We ran PBEsol on HSE06 geometries on $\mathrm{Mo_{Zn}}$ in zinc oxide (charge +2, spin 1, about C3v symmetry, nucleus: Zn with 4 O at 1.96 to 2.03 Å, 3.45 Å from the atom with the most spin, mean of 3 alike) (remark: the isotropic part lacks core polarization) and found that its ⁶⁷Zn isotropic hyperfine interaction A$_{iso}$ is 8.67 MHz and its ⁶⁷Zn anisotropic hyperfine constant b (A∥ = a + 2b) is 0.31 MHz.